{"compound": "a-InGaZnO4 (cooling rate 3 K/ps)", "system": "In atom (neighbours O at 2.04, 2.11, 2.13, 2.15 and 2.18 Å; nearest metal Zn at 2.91 Å; 3.06 Å from the defect) at interstitial H (charge 0; as H on metal; nearest metals Zn at 1.7 Å, Zn at 1.7 Å, Ga at 2.8 Å, In at 3.1 Å and In at 3.2 Å)", "method": "DFT (r2SCAN)", "remark": "a learned potential made the glass; the structure isn't a minimum in HSE06; this form is never the stable one in HSE06", "spin-up minus spin-down s-electron count in the atomic PAW sphere [electrons]": -0.002, "spin-up minus spin-down p occupancy of the atom's PAW sphere [electrons]": -0.002, "atomic d spin population ρ_d within the PAW radius [electrons]": 0.000}
{"compound": "gas-phase reaction BH2(NMe2) → BH(NMe2) + H", "method": "ωB97M-V//PBE0-D3(BJ)", "remark": "not checked against measurements", "reaction enthalpy for bond cleavage at 298 K [kJ/mol]": 450.3, "Gibbs free energy change of the reaction at 298 K and 1 bar [kJ/mol]": 413, "Gibbs free energy change of the reaction at 500 K and 1 bar [kJ/mol]": 387, "Gibbs free energy change of the reaction at 700 K and 1 bar [kJ/mol]": 360}
{"compound": "a-In–Ga–Zn–O with cation ratio In:Ga:Zn = 3:1:1", "system": "Zn atom (bonded to 4 O at 1.91 to 2.11 Å), defect-free quenched configuration #4", "method": "r2SCAN with semicore states", "remark": "such values missed their lab check; a learned potential made the glass; the sign means little, as η is near 1", "⁶⁷Zn C_Q [MHz]": 18.5}
{"compound": "first intermediate in the aqueous cleavage of the Si-N bond of Si(NH2)3-N(CH3)2 (a cluster model of SiCN) by F⁻", "system": "3 further explicit waters, etchant at 1 mol/L, associative path; at this point: adduct", "method": "B3LYP-D4/C-PCM", "r(Si–N_leaving) [Å]": 1.889, "silicon–fluorine distance in the new bond [Å]": 1.804, "angle θ between the newly formed bond and the bond to the leaving group (LG) [deg]": 179}